Simulation summary

C14H28Cu2O20 [P-1] / HSE06 / theoretical smallest direct band-gap energy E_g,dir: 3.34 eV
Ag2O7Pu2 [C2/m, No. 12] / r2SCAN+U / mean Bader charge on silver atoms: 0.80 e / mean Bader charge on plutonium atoms: 2.65 e / mean Bader charge on oxygen atoms: -0.99 e
Sn4SbAs5 [I4/mmm] / r2SCAN / tin 5s occupation number per atom: 1.6 / DOS-weighted average of E − E_F over occupied Sn 5s states: -6.81 eV / tin 5p occupation number per atom: 2.1 / antimony 5s occupation number per atom: 1.8 / DOS-weighted average of E − E_F over occupied Sb 5s states: -9.06 eV / antimony 5p occupation number per atom: 2.8
pyroxene Ge2LiO6V / r2SCAN+U / electron DOS mass m_de: 12 m0 / effective density of states in the conduction band at 300 K: 1.1e+21 cm⁻³ / energy of the next same-spin conduction band above the lowest conduction band: 0.00 eV / effective mass of holes: 29 m0 / valence-band density-of-states effective mass: 18 m0 / effective valence band density of states (300 K): 1.9e+21 cm⁻³
As4La5Te [C2/m, No. 12] / r2SCAN+rVV10 / 400–700 nm absorption cross section per volume of a sphere in water in the small-particle limit: 9.5 μm²/μm³ / 700–1350 nm absorption cross section per volume of a sphere in water in the small-particle limit: 2.1 μm²/μm³
AlGa8Sc2 [P4/mmm, No. 123] / r2SCAN / ε_1 at 633 nm: -16 / imaginary part of the relative permittivity at 633 nm: 37
V3O3(PO4)2 [P21/c] / r2SCAN+U / conduction-band effective mass: 12.00 m0
Al2GaSe6Sn [C2/c, No. 15] / r2SCAN+rVV10 shifted to the HSE06 gap / n(589 nm) at 12° from the a axis: 2.45 / n(589 nm, E nearly ⊥ ac): 2.63 / principal refractive index at 589 nm (axis inclined 33° to c): 2.99
Ba2P3Zn2 [C2/m, No. 12] / r2SCAN / r2SCAN band gap without spin-orbit coupling: 0.25 eV
Ag2CuPS4 [I-4, No. 82] / r2SCAN shifted to the HSE06 gap / theoretical energy difference ΔE (absorption onset minus band gap): 0.21 eV / lowest photon energy with direct absorption coefficient α_dir ≥ 10 μm⁻¹: 3.15 eV / absorption coefficient at 589 nm from direct transitions: 0.00 per μm / ideal solar cell efficiency η (thickness L = 0.5 μm, direct absorption): 10.5 %
Sc5Mg2Hf [I4/mmm] / r2SCAN / magnitude of the Hf quadrupole coupling constant: 374 MHz / highest zero-field quadrupole resonance frequency of the Hf nuclei: 80.2 MHz
CaLa3Zn2 [P4/mmm, No. 123] / r2SCAN / shear elastic modulus: 19.3 GPa / modulus of elasticity: 47.8 GPa / Poisson's ratio ν: 0.24 / density: 5.19 g cm⁻³ / modulus of hydrostatic compression: 29.0 GPa / elastic anisotropy (universal index): 0.78
NbSiTi [Pnma, No. 62] / r2SCAN / L* value: 78 / CIELAB red-green coordinate a*: 0.00 / color parameter b*: 3 / C*_ab: 3
Ag2RbSc3Te6 [C2/m, No. 12] / r2SCAN+rVV10 / EFG tensor eigenvalue V_zz for Rb: -3.08 ×10²¹ V/m² / asymmetry parameter of the electric field gradient at Rb: 0.44 / magnitude of the Rb quadrupole coupling constant: 9.93 MHz / highest zero-field quadrupole resonance frequency of the Rb nuclei: 5.12 MHz / EFG tensor eigenvalue V_zz for Ag: -3.33 ×10²¹ V/m² / asymmetry parameter of the electric field gradient at Ag: 0.08
Ge2Pt2Sr [P4/nmm, No. 129] / r2SCAN / density of states at the Fermi energy including spin-orbit interaction: 0.42 per eV per atom
MgNiSi2 [Cmcm, No. 63] / r2SCAN / Bader volume averaged over Mg sites: 5.5 Å³ / Bader volume averaged over Ni sites: 15.5 Å³ / Bader volume averaged over Si sites: 17.2 Å³